Simulation summary

Crystal; Space group; Case; Method; Volume [Å³/atom]
ordered Ga0.5Al0.5N; P4/mmm; (100) plane strained biaxially by +2%; PBEsol+D3(BJ); 9.0